Computed values

Within RPBE on r2SCAN geometries, substitutional phosphorus on an tantalum site in a-Ni50Ta50 (average over sites) (remark: not checked against measurements; a learned potential made the glass; only 1 site gave a value; sites were chosen for an easy hop of the host's atom) is found to have an E_b(solute–V_Ta), neighbouring pair, positive for attraction of 0.01 eV.

Within optB88-vdW//rev-vdW-DF2, adsorbed Zn(C2H5)2 on Pt(111) (remark: the same calculation in rev-vdW-DF2 missed its lab check; some starts fell apart, so it may be short-lived) is found to have an adsorption energy (negative values indicate binding) of -1.65 eV and an E_f [reference phases: Zn(s), CH4(g), H2(g)] of 2.06 eV.

the reaction Al(iPr-amd)I2* → Al(iPr-amd)I* + I* on Al/Cu-terminated θ-CuAl2(101) (iPr-amd: N,N'-diisopropylacetamidinate) was studied in optB88-vdW//rev-vdW-DF2 (remark: this method puts whole depositions too far uphill), where its surface reaction energy ΔE, each adsorbate in its own cell equals -0.40 eV.

Within r²SCAN, an interstitial Sb atom in phosphosilicate glass with P/Si ratio 1/8 (q = -1, average of the lowest-energy sites of the cells) (remark: the glass is a bond-switching model) is found to have a Q_B(Sb) of 0.96 e and a total spin magnetic moment of 0.0 μ_B.

Within harmonic transition-state theory on RPBE//rev-vdW-DF2, the reaction H2O2* + Cl* → OOH* + HCl* on Ir(111) precovered with 7.8 Cl per nm² (1.03 nm² cell) (remark: the layer rearranges into a higher form than its reference, and a lower one may exist; the barrier may be too high, as the path starts above the reactants' lowest state; the saddle has no imaginary mode on a rigid slab; the search may have missed a lower arrangement of the layer; the saddle is mainly another motion than the bond's breaking; may be too fast, as any rise to the separated fragments isn't counted; a reactant or product has no intact minimum) is found to have a log10(k_f/s⁻¹) at 200 °C, per site at unit coverages of 0.4, a log10(k_f/s⁻¹) at 300 °C, per site at unit coverages of 2.5 and a log10(k_f/s⁻¹) at 400 °C, per site at unit coverages of 4.0.

Within transition-state theory with Eckart tunneling on ωB97M-V//ωB97X-D3(BJ), the gas-phase protolysis In(CH3)2Cl + HCl → In(CH3)Cl2 + CH4 (remark: this method missed its lab check on rates) is found to have a high-pressure-limit log₁₀(reaction efficiency per collision) at 100 °C of -9.0, a high-pressure-limit log₁₀(reaction efficiency per collision) at 200 °C of -7.9, a high-pressure-limit log₁₀(reaction efficiency per collision) at 300 °C of -7.2 and a high-pressure-limit log₁₀(reaction efficiency per collision) at 400 °C of -6.7.

Al-V co-doped m-ZrO2 (P21/c), 3.12 cat% Al and 3.12 cat% V (no applied stress, one SQS realization with cell contents Zr30AlVO64) was studied in HSE06 (remark: not checked against measurements), where its calculated VBM–CBM gap (counting any defect levels) equals 3.51 eV.

the protonolysis reaction Ti(NH2)3Br(g) + NH3(g) → Ti(NH2)4(g) + HBr(g) was studied in collision-limit rate theory on CCSD(T)//ωB97X-D3(BJ) (remark: the same calculation in ωB97M-V missed its lab check on rates; no saddle was found, and the real rate may be far lower), where its upper limit to log₁₀ k at 100 °C (high-pressure limit, k in cm³ molecule⁻¹ s⁻¹) equals -23.7, its upper limit to log₁₀ k at 200 °C (high-pressure limit, k in cm³ molecule⁻¹ s⁻¹) equals -20.6, its upper limit to log₁₀ k at 300 °C (high-pressure limit, k in cm³ molecule⁻¹ s⁻¹) equals -18.5 and its upper limit to log₁₀ k at 400 °C (high-pressure limit, k in cm³ molecule⁻¹ s⁻¹) equals -17.0.

Within transition-state theory with Eckart tunneling on PBE0-D3(BJ)//ωB97X-D3(BJ), the gas-phase protolysis SiH(CH3)3 + H2 → SiH2(CH3)2 + CH4 (remark: the same calculation in ωB97M-V missed its lab check on rates) is found to have a log10 rate constant (cm3 molecule-1 s-1, 100 °C, high-P limit) of -49.8, a log10 rate constant (cm3 molecule-1 s-1, 200 °C, high-P limit) of -42.1, a log10 rate constant (cm3 molecule-1 s-1, 300 °C, high-P limit) of -36.9 and a log10 rate constant (cm3 molecule-1 s-1, 400 °C, high-P limit) of -33.2.

Within DD-PBE0 on HSE06 geometries, the Zn_Al–V_Al center in corundum (Al2O3) (charge -1, spin 3/2, about C1 symmetry, nucleus: Zn with 6 O at 1.93 to 2.18 Å, part of the defect, 4.69 Å from the atom with the most spin) (remark: the ground state is unsure; the isotropic part lacks core polarization) is found to have an isotropic part of the zinc-67 hyperfine coupling of -9.42 MHz and a Zn-67 anisotropic HFCC A_dip (A∥ = A_iso + 2A_dip) of 1.64 MHz.

Within HISS + transition-state theory with r2SCAN prefactors, a-In-Ga-Mg-O (In:Ga:Mg = 1:1:1) containing an H_i defect (154-atom cell, configuration 3) (remark: a learned potential made the glass; the activation energy is too high, to judge by measurements on In-Ga-Zn oxides) is found to have a log10 of the defect diffusion coefficient in cm²/s at 100 °C, with the Fermi level at the CBM and trapping at charge -1 of -21.9, a log10 of the defect diffusion coefficient in cm²/s at 200 °C, with the Fermi level at the CBM and trapping at charge -1 of -17.5, a log10 of the defect diffusion coefficient in cm²/s at 300 °C, with the Fermi level at the CBM and trapping at charge -1 of -14.6 and a log10 of the defect diffusion coefficient in cm²/s at 400 °C, with the Fermi level at the CBM and trapping at charge -1 of -12.6.

The band of the O-H stretch of hydrogen-bonded OH bonded to Si (the lower in wavenumber of 2 such; one mode per cell) at the reacting site after the step O-HfCl3* + glycol → O-HfCl2(OCH2CH2OH)* + HCl (earlier: HfCl4 binds at O-H and loses Cl as HCl) on α-cristobalite SiO2(101) with 4.9 single silanols per nm² (1.6 nm² cell) was studied in PBEsol (remark: not checked against measurements; another conformer than in r2SCAN+rVV10; the product may have lower forms), where its infrared intensity I_⊥ (per cell, field perpendicular to the surface plane) equals 280 km/mol.

Within binary-encounter-Bethe (BEB) theory on G0W0 levels//ωB97X-D3(BJ), gaseous SiF3(OEt) (name: ethoxytrifluorosilane) (remark: not checked against measurements) is found to have a total electron-impact ionization cross section at 200 eV of 10.7 Å², a total electron-impact ionization cross section at 500 eV of 6.79 Å² and a total electron-impact ionization cross section at 1000 eV of 4.24 Å².

Within RPBE on r2SCAN geometries, the recoil ejection of Co from the surface of pristine Co(0001) (momentum imparted at polar angle 25° from the outward normal, azimuth random among open directions, to the outermost Co (9 Co–Co bonds to the surface), cell area 0.63 nm², T = 0 K) (remark: the same calculation in r2SCAN missed its lab check on differences between elements' cohesive energies) is found to have an unrelaxed removal energy of neutral Co (all atoms fixed) of 5.46 eV.

Within HSE06 on r2SCAN geometries, a Ga atom (bonded to 4 O; 3.89 Å from the defect) at an O vacancy holding one H (charge -1; as H on metal; the missing O was bonded to 2 Ga and 1 Zn; nearest metals Ga at 1.6 Å, Ga at 1.6 Å, Zn at 2.3 Å, Ga at 2.9 Å and Ga at 3.1 Å) in amorphous Ga-Zn-O with Ga:Zn = 5:1 (remark: such values missed their lab check; a learned potential made the glass; metals trap two of the electrons) is found to have a ⁷¹Ga NMR quadrupolar coupling parameter C_Q of -10.2 MHz.

a 4-layer stack of MoSi2N4 in AbBcBbA CaAbAaC AbBcBbA BcCaCcB stacking (sites lettered from the bottom, anions in capitals) was studied in rev-vdW-DF2 (remark: not checked against measurements), where its E_VBM − E_vac (top side) equals -5.271 eV and its E_CBM w.r.t. the vacuum above the top surface equals -3.831 eV.

the reaction Ru(dmbd)(CO)3* → Ru(dmbd)(CO)2* + CO* on Al-terminated RuAl(100) precovered with 16.1 H per nm² (1.61 nm² cell, dmbd: 2,3-dimethylbutadiene) was studied in harmonic transition-state theory on optB88-vdW//rev-vdW-DF2 (remark: the same calculation in rev-vdW-DF2 missed its lab check on clean surfaces' barriers; the barrier may be too high, as the path starts above the reactants' lowest state; the saddle has no imaginary mode on a rigid slab; may be too fast, as any rise to the separated fragments isn't counted), where its 200 °C forward rate constant, log10(k/s⁻¹) equals 3.2, its 300 °C forward rate constant, log10(k/s⁻¹) equals 4.8, its 400 °C forward rate constant, log10(k/s⁻¹) equals 6.0 and its log10 of the reactive sticking coefficient at 300 °C, neglecting site blocking by the layer equals 0.0.

Within PBEsol, praseodymium-doped Hf0.5Zr0.5O2, monoclinic P21/c polymorph, 6.25% cation-site substitution, 1.56% of O sites vacant as compensation (no applied stress, one SQS realization with cell contents Hf15Zr15Pr2O63) (remark: not checked against measurements) is found to have an E − E_Pca2_1 of -33.1 meV per formula unit.

Within binary-encounter-Bethe (BEB) theory on Hartree-Fock orbitals with an ωB97M-V threshold, gaseous BHCl2 (name: dichloroborane) (remark: this method missed its lab check) is found to have a σ_max (total electron-impact ionization) of 8.22 Å².

ferroelectric t-BaTiO3(001) (P4mm) between (001)-oriented aluminum plates with no voltage across them (16 cation planes thick, ending in TiO2 below and BaO above, fcc Al strained to fit the film, started as one domain, polarized away from the top interface, planes counted from the interface that the polarization points away from) was studied in r2SCAN+rVV10 (remark: not checked against measurements; an electrode reconstructed), where its g(E_F) for cation layer 13 equals 0.010 per eV per cation, its g(E_F) for cation layer 14 equals 0.80 per eV per cation, its g(E_F) for cation layer 15 equals 0.015 per eV per cation and its g(E_F) for cation layer 16 equals 1.1 per eV per cation.

Within r²SCAN, an O atom (bonded to 3 Ga; 2.77 Å from the defect) at an O vacancy holding one H (charge -1; as H on metal; the missing O was bonded to 3 Ga; nearest metals Ga at 1.6 Å, Ga at 1.7 Å, Ga at 2.1 Å, Ga at 3.4 Å and Ga at 3.5 Å) in amorphous indium gallium zinc oxide with an atomic ratio of In:Ga:Zn = 1:4:1 (remark: not checked against measurements; a learned potential made the glass; metals trap two of the electrons, and in HSE06 such forms are almost never as stable as charge +1; without the cell's charged background, about 0.2 eV higher per unit of positive charge; with the core hole its sign may differ) is found to have an O 1s binding energy shift in the initial-state approximation, relative to the O mean in the pristine film of 0.30 eV and a change in the atom's initial-state O 1s binding energy on introducing the defect of 0.12 eV.

An O atom (bonded to 1 In and 2 Ga; 3.61 Å from the defect) at an O vacancy holding one H (charge +1; as H on metal; the missing O was bonded to 1 In and 2 Ga; nearest metals Ga at 1.9 Å, In at 2.2 Å, Ga at 2.4 Å, Ga at 2.9 Å and Ga at 3.5 Å) in amorphous In-Ga-O with In:Ga = 1:1 was studied in r²SCAN (remark: such values missed their lab check; a learned potential made the glass), where its ¹⁷O quadrupolar coupling constant C_Q equals 5.08 MHz and its quadrupole asymmetry parameter η equals 0.33.

the gas-phase dissociative electron attachment e⁻ + W(C2Me2)(CO)5 → W(CO)5⁻ + MeC≡CMe (C2Me2: 2-butyne) was studied in B2GP-PLYP-D3(BJ)//ωB97X-D3(BJ) (remark: not checked against measurements), where its thermochemical threshold E_th(0 K) equals -0.72 eV.

The Zr–vacancy pair moving on the Sc sublattice in cubic Sc2O3 (space group Ia-3) (path: the lowest for long-range travel, charge -2) was studied in HSE06 (remark: a rival form or path lies close; not checked against measurements), where its lowest principal value of the migration dipole tensor, P_saddle − ⟨P_ground⟩ with the ground state averaged over its orientations (positive when it dilates the lattice) equals -16.8 eV, its intermediate principal component of the activation elastic dipole, saddle point minus orientation-averaged ground state (positive if it expands the crystal) equals 0.0 eV and its largest eigenvalue of ΔP_ij = P_ij(saddle) − ⟨P_ij(ground state)⟩ averaged over orientations (positive for lattice expansion) equals 5.0 eV.